Calculated properties

At the r2SCAN+rVV10 level, a rearranged form of fluorinated hexagonal La2O3(0001), with F, after adsorbing 6.7 HF per nm² (1.20 nm² surface cell) (remark: a rebuilt layer, which a real surface needn't reach; from a provisional projection) shows a mean ICOHP per H-O bond, added H with 1 O neighbors of -9.36 eV and a mean hydrogen–oxygen bond order (ICOBI) for added hydrogen bound to 1 O of 0.80.